First-principles data

PET-OMAD-S (machine-learned potential) predicts that ZnAl2 [P-3m1] (-2% biaxial strain in the (0001) plane) has a wavenumber of the lowest-lying optical phonon at the Brillouin zone centre (negative if imaginary) of 101.0 cm^-1.
r²SCAN gives SrSi2 [P-3m1] a wavenumber of the lowest-lying optical phonon at the Brillouin zone centre (negative if imaginary) of 152.4 cm^-1.